Simulation summary

Within PBE, the (11-20) facet of ordered InP₀.₅Sb₀.₅ (P3m1, #156) (13.3 Å slab) is found to have a mean nearest-neighbour (NN) spacing of 2.639 Å, a geometric slab thickness excluding atomic radii of 12.21 Å and a shortest interatomic contact of 2.528 Å.